Task: estimate the rev-vdW-DF2 result for the band of the C-C stretch of CH bonded to two C and Ru (mixed with the bend of CH bonded to two C and Ru; the higher in wavenumber of 2 such; 2 modes per cell) at the reacting site before the step O-Ru(C5H5)(CO)2* + H2O → O-Ru(OH)(CO)2* + CpH (earlier: RuCpEt(CO)2 binds at O-H and loses Et as C2H6) on α-cristobalite SiO2(101) surface with 4.9 single silanol groups per nm² (1.6 nm² cell) (remark: not checked against measurements).
Answer: out-of-plane IR intensity per cell 0.4 km/mol